With r²SCAN, we obtain for the 12 O atoms (those within 4 Å of the defect) at an O vacancy holding one H (charge +1; as H on metal; the missing O was bonded to 1 In and 2 Ga; nearest metals Ga at 1.7 Å, In at 2.7 Å, Ga at 2.9 Å, Ga at 3.0 Å and Zn at 3.1 Å) in amorphous oxide with a metal composition of In:Ga:Zn = 1:2:1 (remark: not checked against measurements; a learned potential made the glass; without the cell's charged background, about 0.2 eV higher per unit of positive charge) a mean initial-state O 1s core-level shift (CLS) in binding energy vs. the same atoms without the defect of 0.06 eV.

Calculations on the 11 O atoms (those within 4 Å of the defect) at an O vacancy (charge 0; the missing O was bonded to 4 Zn; nearest metals Zn at 1.5 Å, Zn at 1.5 Å, Zn at 1.9 Å, Zn at 2.4 Å and Zn at 3.4 Å) in amorphous gallium-zinc oxide (1:5 Ga:Zn) with r²SCAN (remark: not checked against measurements; a learned potential made the glass) yield a mean initial-state O 1s core-level shift (CLS) in binding energy vs. the same atoms without the defect of 0.00 eV.

With r²SCAN, we obtain for the 16 O atoms (those within 4 Å of the defect) at an O vacancy with one H 2.1 Å away (charge -1; as H on metal; the missing O was bonded to 3 In and 1 Zn; the metals nearest to the vacant site are Zn at 1.7 Å, In at 1.7 Å, In at 2.1 Å, In at 2.6 Å and Zn at 3.6 Å) in amorphous oxide with a metal composition of In:Ga:Zn = 2:1:2 (remark: not checked against measurements; a learned potential made the glass; it may ionize in a larger cell; metals trap two of the electrons, and in HSE06 such forms are almost never as stable as charge +1; without the cell's charged background, about 0.2 eV higher per unit of positive charge) a mean initial-state O 1s core-level shift (CLS) in binding energy vs. the same atoms without the defect of -0.09 eV.

Calculations on the 10 O atoms (those within 4 Å of the defect) at interstitial H (charge -1; as H on metal; nearest metals Zn at 1.6 Å, In at 1.9 Å, In at 3.1 Å, In at 3.3 Å and Zn at 3.5 Å) in amorphous oxide with a metal composition of In:Ga:Zn = 2:1:3 with r²SCAN (remark: not checked against measurements; a learned potential made the glass; usually not the lowest form at this charge; without the cell's charged background, about 0.2 eV higher per unit of positive charge) yield a mean initial-state O 1s core-level shift (CLS) in binding energy vs. the same atoms without the defect of -0.11 eV.

Calculations on the 12 O atoms (those within 4 Å of the defect) at an O vacancy holding one H (charge +1; as H on metal; the missing O was bonded to 2 In and 2 Ga; nearest metals Ga at 1.8 Å, In at 2.2 Å, Ga at 2.3 Å, In at 2.4 Å and Ga at 3.4 Å) in amorphous indium-gallium oxide (2:1 In:Ga) with r²SCAN (remark: not checked against measurements; a learned potential made the glass; the structure isn't a minimum in HSE06; without the cell's charged background, about 0.2 eV higher per unit of positive charge) yield a mean initial-state O 1s core-level shift (CLS) in binding energy vs. the same atoms without the defect of 0.18 eV.

Calculations on the 21 O atoms (those within 4 Å of the defect) at an O vacancy with one H 3.9 Å away (charge -1; as H on metal; the missing O was bonded to 4 Zn; the metals nearest to the vacant site are Zn at 1.6 Å, Zn at 1.8 Å, Zn at 1.9 Å, Zn at 2.1 Å and Zn at 2.9 Å) in amorphous gallium-zinc oxide (1:2 Ga:Zn) with r²SCAN (remark: not checked against measurements; a learned potential made the glass; it may ionize in a larger cell; metals trap two of the electrons, and in HSE06 such forms are almost never as stable as charge +1; without the cell's charged background, about 0.2 eV higher per unit of positive charge) yield a mean initial-state O 1s core-level shift (CLS) in binding energy vs. the same atoms without the defect of -0.14 eV.

With r²SCAN, we obtain for the 14 non-hydroxyl O atoms (those within 4 Å of the defect) at interstitial H (charge -1; as a hydroxyl; nearest metals Ga at 2.5 Å, Ga at 2.5 Å, Ga at 2.6 Å, Ga at 2.6 Å and Ga at 3.0 Å) in amorphous indium-gallium oxide (1:5 In:Ga) (remark: not checked against measurements; a learned potential made the glass; metals trap two of the electrons, and in HSE06 such forms are almost never as stable as charge +1; without the cell's charged background, about 0.2 eV higher per unit of positive charge) a mean initial-state O 1s core-level shift (CLS) in binding energy vs. the same atoms without the defect of -0.06 eV.

With r²SCAN, we obtain for the 10 non-hydroxyl O atoms (those within 4 Å of the defect) at interstitial H (charge -1; as a hydroxyl; nearest metals Ga at 2.4 Å, Ga at 2.5 Å, Ga at 2.5 Å, Ga at 2.7 Å and Ga at 2.9 Å) in amorphous gallium-zinc oxide (5:1 Ga:Zn) (remark: not checked against measurements; a learned potential made the glass; metals trap two of the electrons; includes a lasting rearrangement of the glass; without the cell's charged background, about 0.2 eV higher per unit of positive charge) a mean initial-state O 1s core-level shift (CLS) in binding energy vs. the same atoms without the defect of -0.09 eV.